First-principles data

Hf$_2$MnFeRu$_4$ (I4/mmm, No. 139)
functional: PBEsol+SOC
density of states within about 0.2 eV of the Fermi level: 0.711 states/eV per atom
largest spin moment on one atom: 3.282 μB
largest orbital moment on one atom, in size: 0.096 μB

Y$_4$AuZn (P4/mmm, No. 123)
functional: r²SCAN+D3(BJ)+SOC
density of states within about 0.2 eV of the Fermi level: 1.320 states/eV per atom

Co$_2$AlGe$_2$ (P$\bar{3}$m1, No. 164), ε$_{biax}$ = +2% in the (0001) plane
functional: HSE
density of states within about 0.2 eV of the Fermi level: 0.253 states/eV per atom
energy relative to the unstrained cell: 7.255 meV/atom
mean in-plane stress, positive in tension: 4.501 GPa

Sb$_2$Se (P4/nmm, No. 129)
functional: rVV10
density of states within about 0.2 eV of the Fermi level: 0.526 states/eV per atom